First-principles data

Within r2SCAN on HSE06 geometries, H<sub>i</sub> in boron nitride in F-43m (charge 0, spin 1/2, about C3v symmetry, nucleus: B with 4 N at 1.56 to 1.58 Å, 2.59 Å from the atom with the most spin, mean of 6 alike) (remark: in a test radical the isotropic part was over 25% off the all-electron value) is found to have an a<sub>iso</sub>(¹¹B) of 5.21 MHz and an axial part b of the boron-11 hyperfine tensor (where A∥ = a + 2b) of 0.97 MHz.